{"compound": "a-InGaZnO4 (low density, 4.75 g/cc)", "system": "Zn atom (neighbours O at 1.92, 1.97, 2.00 and 2.00 Å; nearest metal Zn at 3.17 Å; 3.14 Å from the defect) at an O vacancy holding one H (charge 0; as H on metal; the missing O was bonded to 2 In and 1 Ga; nearest metals Ga at 1.8 Å, In at 2.0 Å, In at 3.0 Å, Zn at 3.1 Å and In at 3.8 Å)", "method": "DFT-r2SCAN", "remark": "not checked against measurements; a learned potential made the glass; the isotropic part lacks core polarization; this form is never the stable one in HSE06", "⁶⁷Zn Fermi contact coupling constant [MHz]": 6.8, "⁶⁷Zn hyperfine principal value (smallest in magnitude) [MHz]": 5.4, "principal value of A(⁶⁷Zn) with the second-largest magnitude [MHz]": 6.4, "zinc-67 principal hyperfine parameter A of largest magnitude [MHz]": 8.5}